Computed values

Compound; Space group; Case; Method; Remark; Result
Na2MgCl4; Pbam; -; DFT-r2SCAN; -; electronic permittivity by r2SCAN 2.57
NiAs-type FeSb; -; -; DFT-r2SCAN; -; "largest atomic moment 2.51 μB; magnetisation 0.00 T; size of the spin polarisation at Fermi level 0.0 %; lead of parallel spins over the best other order -135 meV per magnetic atom"
monoclinic NbAs₂(1 0 1̄) slab; C2/m; -; DFT-r2SCAN; -; surface energy 1.06 J/m²
rhombohedral RbAuF₆; R3̄; -; DFT-r2SCAN; -; "hole self-trapping energy 0.54 eV; depth of the self-trapped hole's level 1.34 eV"
polar HfO₂ with an O3c vacancy next to Ti (Δμ(O) = −4 eV); -; -; VASP (HSE06 single points, Freysoldt); -; "depth of the first electron 2.88 eV; relaxation energy of the first electron 0.960 eV; binding energy 0.463 eV"
cubic CuAl₇As₈(3 3 1) slab; F4̄3m; -; DFT-r2SCAN; -; surface energy 0.88 J/m²
orthorhombic FeBrCl; P222₁; -; r²SCAN+rVV10; -; calculated band gap 0.78 eV
rhombohedral ZnAl₂O(BO₃)₂; R32; -; r²SCAN+rVV10; -; "density 2.99 g/cm³; energy above competing phases 115 meV/atom; cohesive energy 6.18 eV/atom"
Si: silicon with 1 Ni, 1 P and 2 H added, and 2 Si removed, structure ccda9c; -; -; our DFT code (PBEsol); -; energy from the start -0.35 eV
orthorhombic GdRu₂SiC; Cmcm; -; DFT-r2SCAN; -; "density 8.78 g/cm³; energy above competing phases -82 meV/atom; cohesive energy 6.44 eV/atom; states at Fermi level 0.44 per eV per atom"
trigonal AgGeIO₆; P312; -; r²SCAN+rVV10; -; formation energy -0.79 eV per atom
ZnO, doped with 10^19.7 cm⁻³ Li, grown at 1200 °C with anion share 1 and 10^0 bar of hydrogen, annealed at 900 °C; -; -; our DFT code (r²SCAN); hydrogen from H2 or its compound with the anion, whichever gives it the lower chemical potential; "Fermi level at 300 K 0.0883 eV; log10 of the solubility per cm³ 21.08; supersaturation -0.794 eV"
Li3CuSiS4; Pnma; -; DFT-r2SCAN; -; formation energy -1.10 eV per atom
Sc4Pd3; I4/mmm; -; DFT-r2SCAN; -; net magnetic moment 0.00 μB per atom
Cu₃Pt/Cu(111) at 150 °C; -; -; our DFT code (PBE); -; "lowest exchange energy with the second layer 0.21 eV; CO adsorption energy -1.37 eV; C-O stretch of atop CO 2047 cm⁻¹"
PX-phase PbTiO₃; -; Al replacing Ti; r²SCAN, against HSE06's band edges; -; "defect's deepest level, from the nearer band edge 0.84 eV; defect's donor level, below the conduction-band bottom 3.51 eV; defect's acceptor level, above the valence-band top 0.84 eV"